Computed values

orthorhombic CaGaGeZn2 in Imm2 was studied in r²SCAN, where its mean Bader charge (Ca) equals 1.40 e, its mean Bader charge (Zn) equals -0.17 e, its mean Bader charge (Ga) equals -0.06 e and its mean Bader charge (Ge) equals -0.99 e.

Within r²SCAN, monoclinic Ag2BaIn2 in C2/c is found to have a mean Bader charge (Ba) of 1.28 e, a mean Bader charge (Ag) of -0.55 e and a mean Bader charge (In) of -0.09 e.